Simulation summary

Q: What does PBEsol give for a self-supporting film (orientation (111), thickness 1.13 nm) of platinum (space group Fm-3m) (5-layer slab at 300 K, current in the [1-21] direction) (remark: not checked against measurements)?
A: The ballistic conductance per unit width at E − E_F = -0.2 eV is 26.9 G₀/nm, the ballistic conductance per unit width at E − E_F = -0.1 eV is 28.2 G₀/nm, the ballistic conductance per unit width at E − E_F = +0.1 eV is 22.1 G₀/nm and the ballistic conductance per unit width at E − E_F = +0.2 eV is 18.8 G₀/nm.

Q: What does optB88-vdW//PBE0-D3(BJ) give for the gas-phase reaction Al(CH3CH(CH2)CH3)2(CH2CHCH2) → Al(CH3CH(CH2)CH3)(CH2CHCH2)(CH3) + CH3CHCH2 (remark: the same calculation in ωB97M-V missed its lab check on main-group barriers; a bond opens before this saddle, over an unknown barrier)?
A: The ΔH‡(298 K), single step is 130.9 kJ/mol.

Task: estimate the scalar-relativistic Hartree-Fock result for a pair of neutral H and Cr atoms in vacuum (pair energy minus the sum of the isolated-atom energies, lowest state found) (remark: not checked against measurements).
Answer: potential energy of interaction with the atoms 1.2 Å apart 1.310 eV and potential energy of interaction with the atoms 1.3 Å apart 0.198 eV

Q: What does ωB97M-V/SMD//B3LYP-D4 with no outer waters give for [RuF3(OH)(H2O)2]⁻ dissolved in water (octahedral, S = 1/2)?
A: The intrinsic atomic orbital (IAO) charge of the Ru atom is 1.44 e, the average intrinsic atomic orbital (IAO) charge per F ligand is -0.73 e, the sum of IAO atomic charges over the OH ligand is -0.59 e, the mean IAO charge of the aqua ligands is 0.18 e, the net atomic charge of the most positive H from IAO population analysis is 0.435 e and the atomic spin population of ruthenium is 0.88.

Task: estimate the optB88-vdW//rev-vdW-DF2 result for the reaction Ta(NH2)I2* → Ta(NH2)I* + I* on N-terminated ε-TaN(10-11) (remark: the same calculation in rev-vdW-DF2 missed its lab check).
Answer: E_a from the adsorbed reactant 0.18 eV

Task: estimate the binary-encounter-Bethe (BEB) theory on Hartree-Fock orbitals with an ωB97M-V threshold result for gaseous YCl2(SMe) (name: dichloro(methanethiolato)yttrium) (remark: not checked against measurements; Hartree-Fock's electronic state may differ from DFT's).
Answer: electron-impact total ionization cross section (TICS) at 10 eV 0.135 Å², electron-impact total ionization cross section (TICS) at 12 eV 0.772 Å², electron-impact total ionization cross section (TICS) at 15 eV 3.06 Å², electron-impact total ionization cross section (TICS) at 20 eV 7.19 Å², electron-impact total ionization cross section (TICS) at 30 eV 12.3 Å² and electron-impact total ionization cross section (TICS) at 50 eV 16.1 Å²

Task: estimate the r2SCAN+rVV10 result for wurtzite Ga0.75Sc0.25N with compensating vacancies on 2.08% of the cation sites and compensating vacancies on 2.08% of the N sites (stress-free, one quasi-random Ga35Sc12N47 cell).
Answer: volume per cation 24.13 Å³, c/a ratio 1.592 and average internal parameter u 0.3896

Q: What does ωB97M-V//ωB97X-D3(BJ) give for the gas-phase dipolar dissociation e⁻ + Fe(CO)(NO) → Fe(NO)⁻ + CO⁺ + e⁻ (remark: not checked against measurements; spin-contaminated)?
A: The 0 K thermochemical threshold energy is 14.18 eV.